r²SCAN+rVV10 gives HCl-modified α-Al2O3(0001) (15.3 molecules/nm² adsorbed on the bare surface) (A = 1.37 nm² per surface cell) (remark: a rebuilt layer, which a real surface needn't reach; from a provisional projection) a mean Cl-Al ICOHP for added Cl bonded to 1 Al of -6.93 eV and a mean ICOBI per Cl–Al bond, added Cl with 1 Al neighbours of 0.79.